At the transition-state theory on rev-vdW-DF2//r²SCAN+rVV10 level, the reaction Hf(NMe2)4 → Hf(NMe2)3* + NMe2* (Hf(NMe2)4 = tetrakis(dimethylamido)hafnium) at a full inhibitor layer of chlorotrimethylsilane (bound by SiMe3Cl → SiC3H9* + Cl*; 2.0 per nm²) on bare W(110) (1.48 nm² cell, gas at 10 Pa) (remark: not checked against measurements; from a constrained structure, not a true saddle; the inhibitors move aside, over an unknown barrier; the top may be a constrained point on the way into the layer; with estimated vibrations) shows a log10 of the rate constant of the reaction from the adsorbed state in s⁻¹ (250 °C) of -0.8.

According to transition-state theory on rev-vdW-DF2//r²SCAN+rVV10, the reaction O-[C3H9Si]* + Ru(EtCp)(NC4H4) → O-Ru(NC4H4)* + [C3H9Si]EtCp (Ru(EtCp)(NC4H4) = (ethylcyclopentadienyl)(pyrrolyl)ruthenium) at a full inhibitor layer of (dimethylamino)trimethylsilane (bound by SiMe3(NMe2) + H* → SiC3H9* + C2H7N; 2.8 per nm²) on a-SiO2 (4.1 OH/nm²) (1.45 nm² slab cell, gas phase at 10 Pa) (remark: not checked against measurements; from a constrained structure, not a true saddle; one patch of a glass that a learned potential made; the slab has a lower form; with estimated vibrations) has a log10 of the rate constant of the reaction from the adsorbed state in s⁻¹ (250 °C) of -31.5.